Calculated properties

* (0001) surface of β-Si3N4 terminated by OH (6.0 nm⁻²) and NH (6.0 nm⁻²), etch step (*N)2(*NH)SiF + HF(g) + H2O(g) → (*N)2SiF2···*NH2 + H2O(g) (HF adding across the Si-N back bond (to *NH), with H2O as the proton's relay), computational cell spanning 1.50 nm² in the surface plane: HSE06-D3(BJ)//r2SCAN+rVV10 (remark: not checked against measurements; the surface is metastable, as it has a lower form) total binding energy of the two coadsorbed reactants relative to the free molecules and surface (negative if bound) -1.12 eV, overall reaction energy (isolated reactants to isolated products) 0.36 eV, reaction energy from separated reactants to adsorbed products -0.07 eV, desorption energy E_des of the volatile product 0.43 eV
* α-cristobalite SiO2(101) surface with a single-silanol density of 4.9 nm⁻², reaction O-HfBr3* + H2O + H2O → O-HfBr2(OH)* + HBr + H2O (co-reactant's ligand exchange; following O-H* + HfBr4 → O-HfBr3* + HBr; the grafted Hf is bonded to one O and one OH of the surface), cell cross-section 1.63 nm² parallel to the surface: HSE06-D3(BJ)//r2SCAN+rVV10 (remark: not checked against measurements) adsorption energy of both molecules together, before reaction, negative if bound -1.75 eV, reaction energy ΔE, separated reactants → separated products 0.32 eV
* Si(110) surface with each topmost Si atom bonded to one H atom, etch step (*Si)SiF3 + HF(g) + HF(g) → *SiH + HF(g) + SiF4(g) (HF breaking the last Si-Si back bond, with a second HF as the proton's relay; once the site has reacted with 2 HF), computational cell spanning 1.25 nm² in the surface plane: HSE06-D3(BJ)//r2SCAN+rVV10 (remark: not checked against measurements) total binding energy of the two coadsorbed reactants relative to the free molecules and surface (negative if bound) -0.57 eV
* AlN(0001) with NH2 and NH3 coadsorbed on first-layer Al at fractional coverages of 0.75 and 0.25, respectively, etch step *Al + *NH2 + HF(g) + NH3(g) → *Al-F + NH3(g) + NH3(g) (HF turning NH2 into NH3, with NH3 as the proton's relay), computational cell spanning 1.00 nm² in the surface plane: r2SCAN+rVV10 (remark: not checked against measurements; the polar slab has an unscreened field) total binding energy of the two coadsorbed reactants relative to the free molecules and surface (negative if bound) -1.15 eV, overall reaction energy (isolated reactants to isolated products) -1.71 eV, reaction energy from separated reactants to adsorbed products 0.18 eV
* hydroxylated anatase TiO2(001), with 4.7 terminal OH per nm², etch step *Ti + *OH + HF(g) + HF(g) → *Ti-F + HF(g) + H2O(g) (HF turning OH into H2O, with a second HF as the proton's relay), simulation cell with a 1.28 nm² cross-section parallel to the surface: r2SCAN+rVV10 (remark: not checked against measurements) total binding energy of the two co-adsorbed molecules before reaction (negative if bound) -1.30 eV, ΔE_rxn (separated reactants → separated products, most favourable site found) -0.47 eV
* Ge(100)-(2×1), with one H on each dimer atom, etch step (*Ge)2(*GeH)GeH + H2O(g) + H2O(g) → (*Ge)2(*GeH)Ge(OH) + H2(g) + H2O(g) (H2O replacing H, with a second H2O as the proton's relay), 1.28 nm² cell: HSE06-D3(BJ)//r2SCAN+rVV10 with a ωB97M-V cluster correction (remark: not checked against measurements) total binding energy of the two coadsorbed reactants relative to the free molecules and surface (negative if bound) -0.62 eV, overall reaction energy (isolated reactants to isolated products) 0.08 eV, reaction energy from separated reactants to adsorbed products -0.47 eV, ΔE for desorbing both volatile reaction products 0.55 eV
* surface-fluorinated monoclinic HfO2(-111) (F coverage: 18.3 atoms/nm²), etch step *HfF5 + *O + HF(g) + HF(g) → *HfF5-F + *O-H + HF(g) (HF splitting its H-F bond over HfF5 and O, with a second HF as the proton's relay), simulation cell with a 1.31 nm² cross-section parallel to the surface: r2SCAN+rVV10 (remark: not checked against measurements; the surface is metastable, as it has a lower form) total binding energy of the two co-adsorbed molecules before reaction (negative if bound) -1.64 eV
* GaN(10-10) facet whose top Ga atoms each carry one OH and whose top N atoms each carry one H, etch step *Ga + *OH + HF(g) + H2O(g) → *Ga-F + H2O(g) + H2O(g) (HF turning OH into H2O, with H2O as the proton's relay), computational cell spanning 0.99 nm² in the surface plane: HSE06-D3(BJ)//r2SCAN+rVV10 (remark: not checked against measurements) total binding energy of the two coadsorbed reactants relative to the free molecules and surface (negative if bound) -1.24 eV, overall reaction energy (isolated reactants to isolated products) -0.20 eV, reaction energy ΔE at the most favourable site found (isolated reactants to isolated products) -0.20 eV, reaction energy from separated reactants to adsorbed products -1.17 eV, ΔE for desorbing both volatile reaction products 0.97 eV
* Si0.5Ge0.5(100), with OH on each dimer's Si and H on its Ge, on alternate sides of the row, etch step (*Ge)(*GeH)(*Si)Si(OH) + HF(g) + HF(g) → (*GeH)(*Si)SiF(OH) + *GeH + HF(g) (HF breaking the Si-Ge back bond, with a second HF as the proton's relay), at the Si that starts bonded to O at 1.66, Si at 2.36, Ge at 2.39 and Ge at 2.47 Å, whose 2.39 Å bond breaks, 1.22 nm² cell: r2SCAN+rVV10 (remark: not checked against measurements; one random arrangement of the alloy) total binding energy of the two coadsorbed reactants relative to the free molecules and surface (negative if bound) -1.46 eV, overall reaction energy (isolated reactants to isolated products) -0.65 eV, reaction energy ΔE at the most favourable site found (isolated reactants to isolated products) -0.79 eV, reaction energy from separated reactants to adsorbed products -1.21 eV, desorption energy E_des of the volatile product 0.57 eV
* InP(100)-(2×2), ending in P dimers with one H each, etch step *In + *PH + HF(g) + H2O(g) → *In-F + *PH-H + H2O(g) (HF splitting its H-F bond over In and PH, with H2O as the proton's relay), simulation cell with a 1.39 nm² cross-section parallel to the surface: RPBE//r2SCAN+rVV10 (remark: not checked against measurements) total binding energy of the two co-adsorbed molecules before reaction (negative if bound) -0.51 eV, overall reaction energy, separated reactants to separated products -0.26 eV, reaction energy from the separated reactants to the adsorbed products, before desorption -0.34 eV, desorption energy of the volatile product 0.08 eV